First-principles data

Within r²SCAN, Au2SbP2 [No. 12] is found to have an average volume per atom of 21.5 Å³ per atom.
Within r²SCAN, intermetallic TiNb4Mo [No. 164] is found to have an average volume per atom of 17.3 Å³ per atom.